Computed values

w-aluminum nitride, nearest-neighbor Ge_Al–Zr_Al pair, in its lowest form at each charge
functional: DFT-HSE06
remark: the pair may not be bound; not checked against measurements
lowest principal value of the elastic dipole (positive if it expands the crystal) (charge +2, Fermi level at the valence band top): 6.9 eV
middle principal value of the elastic dipole (positive if it expands the crystal) (charge +2, Fermi level at the valence band top): 8.7 eV
highest principal value of the elastic dipole (positive if it expands the crystal) (charge +2, Fermi level at the valence band top): 20.0 eV

silyl-transfer reaction SiH₃N(CH₃)₂ + Si₂Cl₆ → CH₃N(CH₃)SiH₂SiCl₃ + SiHCl₃ in the gas phase
functional: PW6B95-D3(BJ)//ωB97X-D3(BJ)
remark: not checked against measurements
reaction enthalpy at 298 K: -12.3 kJ/mol

gas-phase dissociative ionization e⁻ + InCl2(hmds) → InCl(hmds) + Cl⁺ + 2 e⁻, hmds: bis(trimethylsilyl)amido
functional: r²SCAN-D4//ωB97X-D3(BJ)
remark: not checked against measurements
thermochemical threshold energy at 0 K: 16.84 eV

pristine TiN(100), ordered monolayer of the amine C4H11N (R-NH2 → RNH2*, R = butyl), 3.74 molecules per nm², 1 per cell
functional: BEEF-vdW on rev-vdW-DF2 geometries
remark: this kind of calculation missed its lab check; such changes were mostly too negative; its size may be too small, as electrons can leak through the layer
change in work function on coating: -1.32 eV

hexagonal gallium nitride, Pt_Ga defect, charge -1, 2 unpaired electrons, no free-carrier scattering, averaged over directions
functional: r²SCAN + T-matrix and Boltzmann transport
remark: this method missed its lab check on dopants that give free carriers; the defect's scattering is probably a little low; leaves out scattering by the defect's spin or reorientation
lattice thermal conductivity at 300 K (1e17 defects/cm³): 237 W/(m K)
lattice thermal conductivity at 300 K (1e18 defects/cm³): 219 W/(m K)
lattice thermal conductivity at 300 K (1e19 defects/cm³): 161 W/(m K)
lattice thermal conductivity at 300 K (1e20 defects/cm³): 64.7 W/(m K)

gas-phase dissociation Pt(OH)(acac)⁻ → Pt(acac) + OH⁻, acac: acetylacetonato
functional: ωB97M-V//ωB97X-D3(BJ)
remark: not checked against measurements
dissociation energy at 0 K: 3.45 eV

diamond cubic silicon, nearest-neighbor Zn_Si–Fᵢ pair, in its lowest form at each charge
functional: DFT-HSE06
remark: the spin is unsure
relaxation volume (charge +1, Fermi level at the valence band top): 16.5 Å³
relaxation volume (charge +1, Fermi level at the conduction band bottom): 13.7 Å³
slope of the formation energy with tensile biaxial strain in the (001) plane (charge +1, Fermi level at the valence band top): -127 meV/%
slope of the formation energy with tensile strain under uniaxial stress along [110] (charge +1, Fermi level at the valence band top, minimum over orientations): -101 meV/%
slope of the formation energy with tensile strain under uniaxial stress along [110] (charge +1, Fermi level at the valence band top, maximum over orientations): -18 meV/%

pristine (0001) face of beta-Si₃N₄, band of the N-C stretch of CH2 bonded to C and N (the 4th highest in wavenumber of 4 such; one mode per cell) at the reacting site after the step Hf(NEtMe)4 → Hf(NEtMe)3* + NEtMe*, 1.5 nm² cell
functional: r²SCAN+rVV10
remark: not checked against measurements; the product may have lower forms
infrared intensity (per cell, field normal to the surface): 3.4 km/mol

Ti on a Ni site at the Σ7 (321)[1̄11] symmetric tilt grain boundary of CsCl-structured NiAl, one solute atom per 0.92 nm²
functional: DFT-r2SCAN
remark: not checked against measurements
segregation energy from a substitutional site in bulk NiAl (negative if bound) (most stable site): -1.19 eV

gaseous VCp(OH), name: (cyclopentadienyl)(hydroxo)vanadium
functional: ωB97M-V//ωB97X-D3(BJ)
remark: the ion is at best metastable
V 4s share of the extra electron's orbital in the relaxed anion: 36 %
V 3d share of the extra electron's orbital in the relaxed anion: 30 %
C 2p share of the extra electron's orbital in the relaxed anion: 5 %
share of the extra electron's orbital in the relaxed anion that lies outside the free atoms' occupied shells: 26 %
root-mean-square radius of the extra electron's orbital in the relaxed anion: 2.7 Å

reactant complex of the gas-phase ligand exchange Ir(cod)Cp + AlH3 → IrH(cod) + AlH2Cp, singlet; cod: 1,5-cyclooctadiene
functional: r²SCAN-D4//ωB97X-D3(BJ)
remark: not checked against measurements
enthalpy at 298 K relative to the separated reactants: -63.2 kJ/mol

ZrCp(NMe2)3 adsorbed on bare CoSi2(111), ending in a Si-Co-Si trilayer, coverage 0.91 per nm², intact
functional: r²SCAN+rVV10
remark: partly dissociated, with a bond stretched by over 18%
work function change on adsorption: -1.09 eV

gas-phase oxidative addition Ru(acac)2(CO) + N2H4 → Ru(acac)2(NH2)2(CO), acac: acetylacetonate
functional: ωB97M-V//ωB97X-D3(BJ)
remark: this method missed its lab check on activation energies; spin-contaminated
transition-state enthalpy at 298 K (relative to the separated reactants, singlet path, step 1 of 2): 7.5 kJ/mol

tetragonal (P42/nmc) Hf₀.₅Zr₀.₅O₂ co-doped with 6.25 at.% Ca and 12.5 at.% Ta (cation basis), stress-free, one quasi-random Hf13Zr13Ta4Ca2O64 cell
functional: HSE06 on r²SCAN+rVV10 geometries
remark: the same calculation in r2SCAN+rVV10 missed its lab check; the tetragonal cell is distorted, and is tetragonal only on average
energy relative to the polar Pca21 phase: 21.6 meV per formula unit

amorphous In-Ga oxide (In:Ga = 2:1), In atom (with a share of the trapped electrons; neighbours O at 2.12, 2.23, 2.28 and 2.43 Å; nearest metal Ga at 2.96 Å; 1.72 Å from the defect) at an O vacancy (charge 0; the missing O was bonded to 2 In and 1 Ga; nearest metals In at 1.7 Å, Ga at 1.9 Å, In at 2.4 Å, In at 3.4 Å and In at 3.4 Å)
functional: DFT-r2SCAN
remark: a learned potential made the glass; it may ionize in a larger cell
gain of s electrons in the atom's sphere (relative to the same atom without the defect): 0.16

ordered Mg₀.₅Zn₀.₅O (Pmc2₁, no. 26), Rh_Mg defect, an ordered alloy, with the pure elements as reservoirs
functional: rev-vdW-DF2 with HSE06 band edges
remark: not checked against measurements
formation energy with Fermi level in mid gap: 6.51 eV
most stable charge with Fermi level in mid gap: 1 e

perovskite SrHfO3 with 1 Zn for Sr in 8 formula units, stress-free, space group Pm, pseudocubic axes a ≤ b ≤ c
functional: DFT (LDA)
remark: the same calculation in r2SCAN+rVV10 missed its lab check
soft-mode frequency along a: 94 cm-1
soft-mode frequency along b: 186 cm-1
soft-mode frequency along c: 189 cm-1
soft-mode share of the ionic permittivity along a: 0.09
soft-mode share of the ionic permittivity along b: 0.29
soft-mode share of the ionic permittivity along c: 0.18

gaseous MgEt(NH2), name: amido(ethyl)magnesium
functional: binary-encounter-Bethe (BEB) theory on G0W0 levels//ωB97X-D3(BJ)
remark: this method missed its lab check
peak total electron-impact ionization cross section: 12.6 Å²

bare C54-TiSi2(001), Ti atom (bonded to 4 O, and to 2 Si of the surface) of intact adsorbed Ti(OiPr)4, coverage 0.64 per nm²
functional: PBEsol ΔSCF on r²SCAN+rVV10 geometries
remark: its lab check passed, but had no case like this; the thin slab distorts; the surface is metastable, as it has a lower form; less sure for a transition metal in a compound
core-level Ti 2p3/2 binding-energy shift (relative to the substrate's own line): 1.87 eV

amorphous InGaZnO₄ with a low mass density of 5.24 g cm⁻³, Zn atom (bonded to 4 O; 3.02 Å from the defect) at an O vacancy with one H 2.1 Å away (charge -1; as H on metal; the missing O was bonded to 2 Ga and 1 Zn; the metals nearest to the vacant site are Ga at 1.4 Å, Ga at 1.4 Å, Zn at 1.9 Å, Ga at 3.8 Å and In at 3.8 Å)
functional: HSE06 on r²SCAN geometries
remark: such values missed their lab check; a learned potential made the glass; metals trap two of the electrons, and in HSE06 such forms are almost never as stable as charge +1; the sign means little, as η is near 1
quadrupole coupling C_Q of ⁶⁷Zn: 24.5 MHz

amorphous InGaZnO_x (In/Ga/Zn molar ratio 4/1/1), O atom (neighbours In at 2.23 Å (which has 6 O), In at 2.23 Å (6 O), In at 2.23 Å (6 O)), defect-free, quenched sample 7, 1 eV broadening, energy scale calibrated to ZnO's measured peak
functional: LAK with a full core hole on r²SCAN geometries
remark: such values missed their lab check; a learned potential made the glass
onset of the O K-edge absorption (where the cross-section reaches 0.25 Mb): 530.85 eV
centroid of the O K-edge absorption (over 528 to 548 eV): 537.65 eV
peak energy of the O K-edge absorption (1st of 3 peaks): 532.8 eV
peak energy of the O K-edge absorption (2nd of 3 peaks): 535.4 eV
peak energy of the O K-edge absorption (3rd of 3 peaks): 539.5 eV

extra Y atom in amorphous SiOₓ with x = 1.5, charge +1, mean over cells
functional: DFT-r2SCAN
remark: not checked against measurements; the glass is a bond-switching model; charge or spin leaves the guest in some cells; a lower path may be missing; the glass settles at the lowest site, which raises the barrier
barrier to migrate 10 Å from its lowest site: 2.34 eV

aqueous [Ge(C7H4O3)(OH)4]²⁻, octahedral, singlet, ligand bound by 1 carboxyl O and 1 phenolic O; ligand, in any protonation state: salicylate
functional: ωB97M-V/SMD//B3LYP-D4 with no outer waters
HOMO energy: -8.080 eV
LUMO energy (may be a diffuse state): 0.879 eV
continuum solvation energy: -823.0 kJ/mol
dipole moment (about the center of mass): 12.46 D

a single Au adatom at a close-packed step of Rh(100)
functional: transition-state theory on PBEsol
remark: the same calculation in r2SCAN+rVV10 missed its lab check on barriers
rate per path of hopping along the step's foot (25 °C): 220000 s⁻¹
rate per path of hopping along the step's foot (100 °C): 5.7e+06 s⁻¹
rate per path of hopping along the step's foot (250 °C): 2.4e+08 s⁻¹
rate per path of hopping along the step's foot (400 °C): 1.9e+09 s⁻¹

the gas-phase protolysis SiH3CH3 + H2 → SiH4 + CH4
functional: CCSD(T)//ωB97X-D3(BJ)
reaction enthalpy at 298 K: -17.8 kJ/mol

α-cristobalite SiO2(101) with 4.9 NH2 per nm², Zr atom (in C6H18N3Zr; bonded to 3 N, and to 2 N of the surface) of the adsorbed product of the step N-H* + Zr(NMe2)4 → N-Zr(NMe2)3* + HNMe2, coverage 0.61 per nm²
functional: HSE06 ΔSCF on r²SCAN+rVV10 geometries
remark: its lab check passed, but had no case like this; one of several forms of this termination; the surface is metastable, as it has a lower form; its calibration, in a metal, may not carry over; the product may have lower forms; less sure for a transition metal in a compound
core-level Zr 3d5/2 binding energy (from the vacuum level of the adsorbate-free surface, calibrated to one measured line): 184.72 eV

transition state of the gas-phase protolysis SiH(N(CH3)2)(OH)2 + H2O → Si(N(CH3)2)(OH)3 + H2, singlet path
functional: ωB97X-D3(BJ)
Si-H distance (breaking bond): 1.79 Å
Si-H Mayer bond order (breaking bond): 0.51
H-O distance (breaking bond): 1.12 Å
H-O Mayer bond order (breaking bond): 0.55
Si-O distance (forming bond): 1.85 Å
Si-O Mayer bond order (forming bond): 0.70

organosilicate glass (SiCOH) with one methyl group to each Si (modelled as Si22C22O33H66), one NO molecule
functional: transition-state theory on PBE0-D3(BJ) on r²SCAN+rVV10 geometries
remark: not checked against measurements; the glass is a bond-switching model; the search can miss sites where the gas takes an electron or reacts; uncertain by an order of magnitude or more; a real film may be far more permeable; in some cells the gas only turns or shifts at the saddle, or the barrier is only a lower bound for its path, or a lower path may be missing, or what the saddle joins is unconfirmed, or the top is approximate, as no saddle converged, or one of the path's saddles is unconfirmed, so the barrier may be too low
log10 of the permeability in mol/(m s Pa) (dilute gas, 25 °C, median over 5 cells): -18.7
log10 of the permeability in mol/(m s Pa) (dilute gas, 200 °C, median over 5 cells): -17.2
log10 of the permeability in mol/(m s Pa) (dilute gas, 400 °C, median over 5 cells): -16.4

Mg-Ti co-doped wurtzite AlN with 8.33% Mg and 8.33% Ti on the cation sites, (0001) film at +1% biaxial strain, one quasi-random Al40Mg4Ti4N48 cell, lowest unconstrained path found for polarization reversal in 48 formula units
functional: DFT (LDA)
remark: not checked against measurements
switching barrier: 76.3 meV per formula unit

amorphous InGaZnO_x (In/Ga/Zn molar ratio 2/1/3), O atom (bonded to 1 In and 3 Zn at 1.98 to 2.14 Å), defect-free, quenched sample 6
functional: HSE06 on r²SCAN geometries
remark: such values missed their lab check; a learned potential made the glass
quadrupole coupling C_Q of ¹⁷O: 2.36 MHz

SiH₃Cl* scission to SiH₃* + Cl* over Ni-terminated δ-phase Ni₂Si (100) (lattice axes b < a < c) carrying 2.9 preadsorbed CH₂CHCH₂ per nm², 1.05 nm² cell
functional: harmonic transition-state theory on rev-vdW-DF2
remark: this method missed its lab check on clean surfaces' barriers; the barrier may be too high, as the path starts above the reactants' lowest state; the layer rearranges into a higher form than its reference, and a lower one may exist; the barrier may be too low, as DFT didn't follow the whole path
log10 of the reaction probability per collision from the gas (300 °C, if the layer doesn't block it): -2.8

amorphous InGaZnO_x (In/Ga/Zn molar ratio 1/3/6), O atom (bonded to 3 Ga; 2.84 Å from the defect) at an O vacancy holding one H (charge +1; as H on metal; the missing O was bonded to 1 Ga and 3 Zn; nearest metals Ga at 1.8 Å, Zn at 2.0 Å, Zn at 2.3 Å, Zn at 2.8 Å and Ga at 3.4 Å)
functional: HSE06 on r²SCAN geometries
remark: such values missed their lab check; a learned potential made the glass
quadrupole coupling C_Q of ¹⁷O: 4.47 MHz